- hydroxylated α-Al2O3(0001), with 5.1 terminal OH and 5.1 bridging OH per nm², surface Al atom (bonded to 5 O; 1.6 Å below the adsorbate-free surface's top heavy atom) beside reacted BCl3 (split into BCl2 (on O) and Cl (on Al)), coverage 0.73 per nm²: HSE06 ΔSCF on r2SCAN+rVV10 geometries (remark: its lab check passed, but had no case like this; other products may be lower) binding energy offset of the aluminum 2p3/2 photoemission peak from the substrate's own peak 0.58 eV